BeCdSn₂As₄ (space group I4̄2m, tetragonal), T = 600 K by r2SCAN+rVV10 -> cubic forces at classical thermal displacements percent of harmonic 25, four phonon percent of heat carrying phonons scattering 21, tunnelling percent of conductivity 2
CdBeS₂ (space group I4̄2d, tetragonal) by r2SCAN (remark: without LO-TO splitting) -> highest zone-center phonon 527 cm⁻¹
FeTiO3 (space group Cc) by r2SCAN+U and HSE06 (remark: signs depend on the cell's orientation) -> piezoelectric stress coefficient (e31) 0.99 C/m², piezoelectric stress coefficient (e32) 1.10 C/m², piezoelectric stress coefficient (e33) 2.12 C/m², piezoelectric stress coefficient (e35) 0.08 C/m²
Pt₇Cu (space group Fm3̄m, cubic), Cu 2p, reference: copper, in space group 225 by r2SCAN -> binding energy from the Fermi level 931.73 eV, binding energy shift -0.97 eV, initial state part of the shift -1.25 eV, screening part of the shift 0.27 eV